DFT results

We ran MACE-MPA-0 (machine-learned potential) on monoclinic ordered Al0.75Ga0.25As (space group Cm) and found that its energy of mixing from GaAs and AlAs in the P63mc structure is -1.014 meV/atom.